Simulation summary

With GGA-PBE, we obtain for the (110) surface of TiTaNbC3 (space group I4mm) (6.6 Å film) (remark: doubtful: it includes the strain energy of another functional's geometry) an E_surf of 1.51 J m-2. Calculations on the (11-20) surface of Si2CGe (space group P3m1) (5.1 Å film) with GGA-PBE yield a work function Φ of 4.70 eV.